| compound | space group | system | method | result |
|---|---|---|---|---|
| SrCu₂Ga | R3̄m | - | r²SCAN+rVV10 | signed spin polarisation of the current (majority +, minority −) 0.0 %; r.m.s. velocity on the Fermi surface 7.49 10⁵ m/s; smallest principal value of the plasma frequency tensor 2.43 eV; product of bulk resistivity and electron mean free path 12.4 10⁻¹⁶ Ω m²; best-axis ρλ product 9.1 10⁻¹⁶ Ω m²; ρλ along the worst axis 46.0 10⁻¹⁶ Ω m² |
| LaCuPb₃ | Pm3̄m | - | r²SCAN | formation energy per atom -0.10 eV/atom |
| indium oxyiodide | Pca2₁ | - | r²SCAN | electron band mass 0.30 m0 |
| Ge4Te3I2 | P-3m1 | - | r²SCAN+rVV10 | effective hole mass mh* along the direction of largest mass 2.70 m0; energy separation to the next band at the valence band maximum 0.55 eV; smallest vertical gap to the next band up among states near the conduction band edge 0.00 eV; minimum VB1–VB2 splitting over states near the VBM 0.31 eV; average in-plane mh* 0.07 m0 |
| SrMgBiH | P3̄m1 | - | PBEsol | formation energy per atom -0.56 eV/atom |
| GaSeBr | P3m1 | - | HSE06+D3 | formation energy per atom -0.81 eV/atom |
| Bi₇Ni₂I₄ | C2/m | - | r²SCAN+rVV10 | difference between the maximum and minimum plasma frequencies 3.31 eV |
| LaMgNiAgIn₂ | Cmcm | - | r²SCAN, from the Fermi surface | mean intraband plasma frequency 3.52 eV |
| NiAlSi₂ | P3m1 | - | r²SCAN+rVV10 | V/N 15.3 Å³/atom |
| TaO₂(ClO₂) | Pm | - | r²SCAN+rVV10 | V/N 14.4 Å³/atom |
| Mg₂WRe₂O₁₂ | P2₁/c | - | r²SCAN | computed band gap 3.60 eV |
| Cr₆IrSi | Pm3̄ | without spin polarization | r²SCAN | formation energy per atom -0.02 eV/atom |